PBE+D3(BJ) run on Cd3ZnTeSe3 (space group R3m, No. 160) (remark: doubtful: it includes the strain energy of another functional's geometry) finished: ΔE_mix vs. P-43m Cd3ZnTe4 and P-43m Cd3ZnSe4 = 11.74 meV per atom
PBE+D3(BJ) run on Cd3ZnTe3Se (space group R3m, No. 160) (remark: doubtful: it includes the strain energy of another functional's geometry) finished: ΔE_mix vs. P-43m Cd3ZnTe4 and P-43m Cd3ZnSe4 = 10.50 meV per atom